First-principles data

| compound | space group | case | functional | remark | specific surface energy [J/m^2] |
|---|---|---|---|---|---|
| PbSn2As2 | R-3m | (01-12) surface | r²SCAN+rVV10 | - | 0.52 |
| lithium lead iodide | P21/m | (10-1)-oriented surface | r²SCAN+rVV10 | - | 0.16 |
| Ga3 Zn3 Zr2 | Pmmm | (010)-oriented surface | DFT-r2SCAN | - | 1.69 |
| Ca3 Mg1 O8 Sn2 | C2/c | (100)-oriented surface | DFT-r2SCAN | perhaps lowered by a distortion | 1.07 |